{"compound": "copper on the gallium site with added hydrogen near the interface of a-SiO₂ on a-InGaZnO₄", "system": "z = 2.8 Å into amorphous InGaZnO₄, with z = 0 at interface 1", "method": "HSE06", "remark": "one site in one model; includes a wider rearrangement of the stack; not checked against measurements", "H dissociation energy to interstitial H 6.0 Å into a-InGaZnO₄, E_F at mid-gap of a-InGaZnO₄ [eV]": 0.19, "H dissociation energy to interstitial H 6.0 Å into a-InGaZnO₄, E_F at the CBM of a-InGaZnO₄ [eV]": 0.19}
{"compound": "CH₂NN* → CH₂* + N₂* on Pt(111)", "method": "harmonic transition-state theory on RPBE//rev-vdW-DF2", "lg(k_fwd/s⁻¹) at 200 °C": 9.8, "lg(k_fwd/s⁻¹) at 300 °C": 10.5, "lg(k_fwd/s⁻¹) at 400 °C": 11.0, "log10 of the site-normalized backward rate constant in s⁻¹ at unit coverages, 300 °C": 0.9}
{"compound": "Si(100)-(2×1), with one Br on each dimer atom", "system": "one impact of a neutral 25 eV F atom, incident along the normal, on a line that passes 0.93 Å from Br 2.1 Å above the top and 0.70 Å from Si at the top, slab at 0 K, depths below the host's highest atom, negative above it", "method": "r²SCAN molecular dynamics", "remark": "one trajectory, not a mean", "substrate kinetic energy E_k at 26.1 fs [eV]": 5.12, "substrate kinetic energy E_k at 30.4 fs [eV]": 5.11, "substrate kinetic energy E_k at 44.7 fs [eV]": 8.03, "substrate kinetic energy E_k at 68.4 fs [eV]": 17.45, "substrate kinetic energy E_k at 160 fs [eV]": 6.49, "substrate kinetic energy E_k at 363.5 fs [eV]": 8.79}
{"compound": "monoclinic hafnium oxide", "system": "complex formed by the O vacancy and Ti at the Hf position (V_O–Ti_Hf), most stable configuration of each charge state", "method": "HSE06", "remark": "the supercell may bias an open shell's anisotropy; not checked against measurements", "shift of the defect formation energy on -1.5% hydrostatic volume change, q = +1, Fermi level pinned at the valence band maximum [meV]": -70, "shift of the defect formation energy on +1.5% hydrostatic volume change, q = +1, Fermi level pinned at the valence band maximum [meV]": 52, "strain-induced shift in formation energy under -2% in-plane biaxial strain on (001), q = +1, E_F = E_VBM [meV]": -228, "strain-induced shift in formation energy under +2% in-plane biaxial strain on (001), q = +1, E_F = E_VBM [meV]": 86, "change in defect formation energy at -1% strain under uniaxial stress along [100], charge state +1, Fermi level at the VBM [meV]": -35, "change in defect formation energy at +1% strain under uniaxial stress along [100], charge state +1, Fermi level at the VBM [meV]": 29}
{"compound": "H interstitial near the a-SiO₂/β-Ga₂O₃(2̄01) interface", "system": "5.2 Å into the β-Ga2O3 from interface 1, bonded to 1 O at charge +1, bonded to 1 Ga at charge -1, Fermi level at the VBM of β-Ga2O3, against H2 molecules", "method": "HSE06", "remark": "one site in one model; its depth differs with its charge; not checked against measurements", "defect formation energy in charge state +1 [eV]": -3.20}
{"compound": "Si-H bond scission in Si(SiH₃)(OH)₂-H by OH⁻ and N(CH₃)₄⁺ in aqueous solution (model of silicon)", "system": "3 extra explicit H2O, [preassociated etchant] = 1 M, associative mechanism", "method": "ωB97M-V/SMD//B3LYP-D4", "remark": "this method missed its lab check; the change with temperature is unreliable", "Gibbs energy of activation at 80 °C taken as the largest increase from the reactants or any preceding minimum [kJ mol⁻¹]": 42.8, "log10 of the reaction rate per bond in 1/s from the Eyring equation at 80 °C with the preassociated etchant complex at 1 M": 6.5}
{"compound": "atomic Al adsorbed on Al-terminated γ-TiAl(110) precovered with 17.5 Al per nm²", "system": "surface cell area 1.37 nm²", "method": "rev-vdW-DF2", "shortest bond from adsorbate Al to surface Al [Å]": 2.71}
{"compound": "GaAlSb2", "space_group": "P-4m2", "system": "interstitial Cu, an ordered alloy", "method": "DD-RSH-CAM", "remark": "a lower state may be missing; this method missed its lab check", "max. stable charge state q [e]": 1, "lowest stable defect charge state [e]": 0.00}
{"compound": "reaction 2 NiCp2(g) + 3 AlI3(g) + 13/2 H2(g) → Ni2Al3(s) + 4 CpH(g) + 9 HI(g)", "method": "rev-vdW-DF2", "remark": "this method missed its lab check, putting depositions too far uphill", "ΔE_el for the reaction [eV]": 3.20, "Gibbs reaction energy at 200 °C, all gases at 1 bar each [eV]": 2.11, "Gibbs reaction energy at 300 °C, all gases at 1 bar each [eV]": 1.86, "Gibbs reaction energy at 400 °C, all gases at 1 bar each [eV]": 1.64}
{"compound": "bare (010) surface of NiSi (space group Pnma, b < a and b < c)", "system": "surface Ni atom (bonded to 4 Si, and to Cl of the adsorbate; 0.2 Å above the adsorbate-free surface's top heavy atom) beside intact adsorbed GaCl3, adsorbate coverage of 0.89 per nm²", "method": "r²SCAN ΔSCF on r²SCAN+rVV10 geometries", "remark": "its lab check passed, but had no case like this; the thin slab distorts; the surface is metastable, as it has a lower form; partly dissociated, with a bond stretched by over 18%; at best metastable, as a reacted form is lower", "Ni 2p3/2 binding energy shift relative to the substrate peak [eV]": -0.82, "Ni 2p3/2 CLS in the initial-state approximation, relative to the substrate peak [eV]": -0.80, "core-hole screening contribution to the Ni 2p3/2 BE shift relative to the substrate signal [eV]": -0.02}
{"compound": "amorphous phase of In-Ga-Zn-O with 1:1:2 cation stoichiometry", "system": "O atom (bonded to 2 Ga and 2 Zn; to 1 Ga and 2 Zn without the defect; 3.82 Å from the defect) at an O vacancy (charge +2; the missing O was bonded to 1 Ga and 2 Zn; nearest metals Zn at 2.4 Å, Zn at 2.5 Å, Ga at 3.0 Å, Zn at 3.1 Å and Ga at 3.3 Å)", "method": "r2SCAN", "remark": "such values missed their lab check; a learned potential made the glass", "nuclear quadrupole coupling constant C_Q of ¹⁷O [MHz]": 2.13, "electric field gradient asymmetry parameter": 0.73}
{"compound": "amorphous In-Ga oxide (In:Ga = 3:1)", "system": "O atom (neighbours Ga at 1.97 Å (which has 5 O), In at 2.24 Å (4 O), In at 2.24 Å (6 O), In at 2.28 Å (5 O); 2.61 Å from the defect) at an O vacancy (charge 0; the missing O was bonded to 3 In and 1 Ga; nearest metals In at 1.7 Å, In at 2.0 Å, Ga at 2.4 Å, In at 2.7 Å and In at 3.6 Å), 1 eV broadening, energy scale calibrated to ZnO's measured peak", "method": "r²SCAN with half a core hole", "remark": "such values missed their lab check; a learned potential made the glass", "E_onset (O K-edge, σ = 0.25 Mb) [eV]": 531.57, "center of mass of the O K-edge XAS spectrum between 528 and 548 eV [eV]": 538.33, "energy of the 1st of 3 peaks in the oxygen K-edge X-ray absorption spectrum [eV]": 533.7, "O K-edge NEXAFS peak energy (2nd peak out of 3) [eV]": 539.8, "photon energy at the 3rd of 3 O K-edge absorption maxima [eV]": 542.3}